Within r2SCAN+rVV10, the etch step *Ga + *NH + HCl(g) + H2O(g) → *Ga-Cl + *NH-H + H2O(g) (HCl splitting its H-Cl bond over Ga and NH, with H2O as the proton's relay) on GaN(101̄0) passivated with a single OH on every outermost Ga and a single H on every outermost N (0.99 nm² cell) is found to have a Ga-Cl distance at the transition state (a bond that the reaction forms) of 2.70 Å, a O-H distance at the transition state (a bond that the reaction forms) of 0.98 Å, a N-H distance at the transition state (a bond that the reaction forms) of 1.11 Å, a Cl-H distance at the transition state (a bond that the reaction breaks) of 2.31 Å and a O-H distance at the transition state (a bond that the reaction breaks) of 1.55 Å.